First-principles data

SrO(100) covered by HfGe2(001), fit 2 / r2SCAN+rVV10 with HSE06 band edges (remark: this method failed a lab check: a barrier's change between two metals on one substrate) / n-SBH 0.498 eV / p-SBH 4.28 eV
TiO2(110) (P42/mnm) covered by ScPt(110) / r2SCAN+rVV10 with HSE06 band edges (remark: this method failed a lab check: a barrier's change between two metals on one substrate) / n-SBH 0.397 eV / p-SBH 2.98 eV
AlSb(111)B covered by YbHg(111), fit 2 / r2SCAN+rVV10 with HSE06 band edges (remark: this method failed a lab check: a barrier's change between two metals on one substrate) / n-SBH 0.781 eV / p-SBH 0.773 eV
Y5Si3/Si(001) contact / r2SCAN with HSE06 band edges / n-SBH 0.168 eV / p-SBH 0.951 eV
Fm-3m YSb(100) on F-43m BAs(110) / r2SCAN+rVV10 with HSE06 band edges (remark: this method failed a lab check: a barrier's change between two metals on one substrate) / n-SBH 1.37 eV / p-SBH 0.389 eV
AlN(10-10) covered by Au(111) / r2SCAN+rVV10 with HSE06 band edges (remark: this method failed a lab check: a barrier's change between two metals on one substrate) / n-SBH 3.18 eV / p-SBH 2.46 eV
Ge(111) covered by YCu5(10-10), fit 2 / r2SCAN+rVV10 with HSE06 band edges (remark: this method failed a lab check: a barrier's change between two metals on one substrate) / n-SBH 0.437 eV / p-SBH 0.234 eV
P6/mmm YCu5(0001) on P63/mmc BN(0001) / r2SCAN+rVV10 with HSE06 band edges (remark: this method failed a lab check: a barrier's change between two metals on one substrate) / n-SBH 2.17 eV / p-SBH 3.35 eV
InF3(0001) covered by PdHg(101) / r2SCAN+rVV10 with HSE06 band edges (remark: this method failed a lab check: a barrier's change between two metals on one substrate) / n-SBH 1.71 eV / p-SBH 4.73 eV
Pt(001)/CaTiO3(100) (orthorhombic perovskite structure) stack / r2SCAN+rVV10 with HSE06 band edges / n-SBH 0.728 eV
CeO2(111) covered by Pt(111), fit 3 / r2SCAN+rVV10 with HSE06 band edges (remark: this method failed a lab check: a barrier's change between two metals on one substrate) / n-SBH 0.778 eV / p-SBH 2.70 eV
monolayer SnSe on Cd(0001) / r2SCAN+rVV10 with HSE06 band edges (remark: this method failed a lab check: a barrier's change between two contacts, against spectra) / n-SBH 0.566 eV / p-SBH 0.979 eV
CaO(100) covered by Au(111) / r2SCAN+rVV10 with HSE06 band edges (remark: this method failed a lab check: a barrier's change between two metals on one substrate) / n-SBH 3.86 eV / p-SBH 1.45 eV
monolayer BiOI on TaS2 / r2SCAN+rVV10 with HSE06 band edges (remark: this method failed a lab check: a barrier's change between two contacts, against spectra) / n-SBH 1.20 eV / p-SBH 0.851 eV
Li2Se(111) covered by Nb(110) / r2SCAN+rVV10 with HSE06 band edges (remark: this method failed a lab check: a barrier's change between two metals on one substrate) / n-SBH 0.927 eV / p-SBH 2.75 eV
Pm-3m VTc(110) on Imma Zn2SnO4(010) [spinel (110)] / r2SCAN+rVV10 with HSE06 band edges (remark: this method failed a lab check: a barrier's change between two metals on one substrate) / n-SBH -0.0586 eV / p-SBH 2.87 eV
P-6m2 TaN(10-10) on P42/mnm GeO2(100) / r2SCAN+rVV10 with HSE06 band edges (remark: this method failed a lab check: a barrier's change between two metals on one substrate) / n-SBH 0.900 eV / p-SBH 2.85 eV
Pm-3m FeCo(110) on Fm-3m LiF(100) / r2SCAN+rVV10 with HSE06 band edges (remark: this method failed a lab check: a barrier's change between two metals on one substrate) / n-SBH 6.12 eV / p-SBH 5.73 eV
Cd on GaP(001) / r2SCAN with HSE06 band edges (remark: this method failed a lab check: a barrier's change between two contacts on one III–V crystal; this method failed a lab check: a barrier's change between two nitrides or other such compounds on Si or Ge) / n-SBH 1.49 eV / p-SBH 0.745 eV
4H-SiC covered by La0.6Al0.4O0.91N0.39 / r2SCAN with hybrid band edges (remark: a learned potential made the glass; this method failed a lab check: barrier for electrons) / conduction band offset (La0.6Al0.4O0.91N0.39 minus 4H-SiC) 0.247 eV
P-421c Pd4Se(001) on R-3m BaTiF6(10-10) / r2SCAN+rVV10 with HSE06 band edges (remark: this method failed a lab check: a barrier's change between two metals on one substrate) / n-SBH 0.637 eV / p-SBH 6.00 eV
AuIn2(111)–1L GeSe interface / r2SCAN+rVV10 with HSE06 band edges (remark: this method failed a lab check: a barrier's change between two contacts, against spectra) / n-SBH 0.764 eV / p-SBH 1.11 eV
Si2CN4(100) covered by Ag(111) / r2SCAN+rVV10 with HSE06 band edges (remark: this method failed a lab check: a barrier's change between two metals on one substrate) / n-SBH 3.54 eV / p-SBH 2.23 eV
CaO(100) covered by LuPd(100) / r2SCAN+rVV10 with HSE06 band edges (remark: this method failed a lab check: a barrier's change between two metals on one substrate) / n-SBH 0.114 eV / p-SBH 5.20 eV
NaCl(100) covered by Nb4O5(100), fit 2 / r2SCAN+rVV10 with HSE06 band edges (remark: this method failed a lab check: a barrier's change between two metals on one substrate) / n-SBH 1.88 eV / p-SBH 4.81 eV
Cr(110)/YAlO3(100) (orthorhombic perovskite structure) stack / r2SCAN+rVV10 with HSE06 band edges / n-SBH 2.55 eV
P63/mmc Nb2AlC(10-10) on R-3m BaSiF6(11-20) / r2SCAN+rVV10 with HSE06 band edges (remark: this method failed a lab check: a barrier's change between two metals on one substrate) / n-SBH 3.08 eV / p-SBH 7.24 eV
SrTe(100) covered by monoclinic MoO2(010) / r2SCAN+rVV10 with HSE06 band edges (remark: this method failed a lab check: a barrier's change between two metals on one substrate) / n-SBH 1.82 eV / p-SBH 0.378 eV
InF3(01-12) covered by V2AlC(0001), fit 2 / r2SCAN+rVV10 with HSE06 band edges (remark: this method failed a lab check: a barrier's change between two metals on one substrate) / n-SBH -0.0937 eV / p-SBH 6.53 eV
Pnma Co2Si(101) on Fm-3m K2Te(110), fit 2 / r2SCAN+rVV10 with HSE06 band edges (remark: this method failed a lab check: a barrier's change between two metals on one substrate) / n-SBH 0.319 eV / p-SBH 2.46 eV
Zn/GaP(001) contact / r2SCAN with HSE06 band edges (remark: this method failed a lab check: a barrier's change between two contacts on one III–V crystal; this method failed a lab check: a barrier's change between two nitrides or other such compounds on Si or Ge) / n-SBH 1.32 eV / p-SBH 0.919 eV
Pm-3m NiAl(110) on P42/mnm GeO2(100), fit 2 / r2SCAN+rVV10 with HSE06 band edges (remark: this method failed a lab check: a barrier's change between two metals on one substrate) / n-SBH 0.0861 eV / p-SBH 3.66 eV